Computed values

At the HISS level, vacant O site near the boundary between non-crystalline SiO2 and non-crystalline InGaZnO4 (model 2) (2-coordinated site (all Si) in amorphous SiO2, 5.7 Å away from interface 2) (remark: one site in one model; a metastable level in HSE06; a lower state of another sort isn't counted; not converged with the cell's size; the same calculation in HSE06 missed its lab check) shows a (+2/+1) charge transition level above the a-InGaZnO4 VBM of 3.35 eV.